* ZnInGaO4 (R3m), Au on In's site, ordered model, charge +2, no free-carrier scattering, 1e20 defects/cm³, 300 K, relaxation-time approximation: HSE06 (partly with r²SCAN force constants) + T-matrix and Boltzmann transport (remark: the same calculation in r2SCAN missed its lab check on dopants that give free carriers; the defect's scattering is probably a little low; the change in the bonds probably reaches beyond the atoms calculated; the real, disordered material conducts heat much less well) phonon frequency (below which 50% of the heat is carried) 1.5 THz, phonon mean free path (below which 50% of the heat is carried) 230 nm
* In-Ga-Zn oxide (amorphous, 3:1:2 metal atomic ratio), In atom (bonded to 5 O; 2.41 Å from the defect) at an O vacancy (charge +2; the missing O was bonded to 4 In; nearest metals In at 2.0 Å, In at 2.3 Å, In at 2.4 Å, In at 2.4 Å and Ga at 3.3 Å): LAK on r²SCAN geometries (remark: such values missed their lab check, which had only other elements; a learned potential made the glass; includes a lasting rearrangement of the glass) quadrupole coupling C_Q of ¹¹⁵In 211 MHz
* strontium copper arsenide (SrCu4As2) (R-3m), r2SCAN structure: HSE06 product ρλ of resistivity and mean free path (constant mean free path, along a) 43.5 ×10⁻¹⁶ Ω m², product ρλ of resistivity and mean free path (constant mean free path, along c) 52.7 ×10⁻¹⁶ Ω m², product ρλ of resistivity and mean free path (constant mean free path, from the conductivity's mean over directions) 46.2 ×10⁻¹⁶ Ω m²
* diamond cubic Si (Fd-3m), Ni on Si's site, net spin 1 μB at charge +1 and 0 μB at charge 0: DD-r²SCAN (remark: the spin is unsure; a lower electronic state was found; such barriers missed their lab check, and real ones can be far lower) Marcus capture barrier (electron capture at charge +1) 1.39 eV, Marcus capture barrier (hole capture at charge 0) 0.00 eV
* β1-NiZn (P4/mmm), r2SCAN structure: HSE06 product ρλ of resistivity and mean free path (constant mean free path, along a) 13.9 ×10⁻¹⁶ Ω m², product ρλ of resistivity and mean free path (constant mean free path, along c) 6.26 ×10⁻¹⁶ Ω m², product ρλ of resistivity and mean free path (constant mean free path, from the conductivity's mean over directions) 9.87 ×10⁻¹⁶ Ω m²
* tetragonal (P42/nmc) ZrO2 doped with 6.25 at.% Ti (cation basis), clamped to the polar phase's (111) plane at -1% biaxial strain, in its own lowest orientation, one quasi-random Zr30Ti2O64 cell: r2SCAN (remark: not checked against measurements; the tetragonal cell is distorted, and is tetragonal only on average) mean optical permittivity 5.11
* the gas-phase dissociation SnH3(NiPr2) → SnH3 + NiPr2: PBE0-D3(BJ)//ωB97X-D3(BJ) (remark: not checked against measurements) bond dissociation energy at 0 K 2.36 eV
* β-Si3N4 (P63/m), B on Si's site next to C on Si's site, charge +1, spin 1, about Cs symmetry, nucleus: Si with 4 N at 1.73 to 1.75 Å, 3.15 Å from the atom with the most spin, mean of 2 alike: r²SCAN on HSE06 geometries net spin on the atom (in its Voronoi cell) 0.001 electrons
* thermal ALD, film: CoSi, starting surface: CoSi(100), mixed Co/Si termination, pulse sequence: Co(CO)3(NO), SiH4, H2, doses: 10 Pa for 2 s then 100 Pa for 10 s then 100 Pa for 10 s, with 5 s purges: a mean-field microkinetic model on rev-vdW-DF2 (worse than guessing on published processes) (remark: this model missed its lab check; growth from the precursor alone may be false; the model has no sink for the precursor's carbon, so any that stays limits growth; saturation is unsure, as dense layers rebuild the surface; self-limited growth, off the film's composition; the amount may depend on the film's assumed reach; the precursor alone deposits more if its residues can form a compound; may be a numerical spike) net Co growth per cycle (200 °C) 20 atoms/nm², net Si growth per cycle (200 °C) 40 atoms/nm²
* gas-phase reaction YBr2 → YBr + Br: a collision-limit estimate on ωB97M(2)//PBE0-D3(BJ) (remark: not checked against measurements) log10 of an upper bound on the high-pressure rate constant in s⁻¹ (200 °C) -31.2, log10 of an upper bound on the high-pressure rate constant in s⁻¹ (300 °C) -23.1, log10 of an upper bound on the high-pressure rate constant in s⁻¹ (400 °C) -17.5
* gas-phase reaction MgCl(OH)⁻ → Mg(OH) + Cl⁻: ωB97M-V//ωB97X-D3(BJ) (remark: not checked against measurements) dissociation energy at 0 K 1.85 eV
* Al adatom on Al-terminated D023 Al3Zr(110), ideal cut, lowest-energy termination: r2SCAN (remark: not checked against measurements; uses lower magnetic states in which it wasn't relaxed) Vineyard attempt frequency (across [-110]) 16 THz, magnitude of the saddle's imaginary frequency (across [-110]) 2.3 THz
* aqueous conversion of [Cu(CH2N5)(H2O)5]⁺ (octahedral, doublet, ligand bound by 1 ring N) to [Cu(CH2N5)(H2O)4]⁺ (square pyramidal, doublet, ligand bound by 1 ring N), balanced by liquid water; ligand, in any protonation state: 5-aminotetrazolate: r²SCAN-D4/SMD//B3LYP-D4 with no outer waters (remark: not checked against measurements) standard Gibbs energy change at 25 °C 1.2 kJ/mol
* In-Ga-Zn oxide (amorphous, 1:3:6 metal atomic ratio), Ga atom (bonded to 4 O; 3.85 Å from the defect) at an O vacancy holding one H (charge -1; as H on metal; the missing O was bonded to 2 In, 1 Ga and 1 Zn; nearest metals In at 2.0 Å, Zn at 2.0 Å, Ga at 2.5 Å, In at 2.6 Å and Zn at 3.1 Å): r2SCAN (remark: such values missed their lab check; a learned potential made the glass; the structure isn't a minimum in HSE06; metals trap two of the electrons, and in HSE06 such forms are almost never as stable as charge +1; includes a lasting rearrangement of the glass) quadrupole coupling C_Q of ⁷¹Ga 17.3 MHz, field-gradient asymmetry η 0.14
* ruthenium (P6_3/mmc), freestanding (0001) thin film (t = 0.85 nm), 4 atomic layers, 300 K, current along [1-100]: RPBE on rescaled r²SCAN geometries (remark: not checked against measurements) ballistic conductance per width (Fermi level shifted by -0.2 eV) 20.1 G₀/nm, ballistic conductance per width (Fermi level shifted by -0.1 eV) 19.4 G₀/nm, ballistic conductance per width (Fermi level shifted by +0.1 eV) 19.5 G₀/nm, ballistic conductance per width (Fermi level shifted by +0.2 eV) 17.1 G₀/nm
* wurtzite AlN co-doped with In (8.33% of cation sites) and Lu (8.33% of cation sites), stress-free, one quasi-random Al40In4Lu4N48 cell, single domain: r²SCAN+rVV10 clamped-ion piezoelectric constant e33 -0.50 C/m², internal-strain part of the piezoelectric constant e33 2.07 C/m², clamped-ion elastic constant C33 432 GPa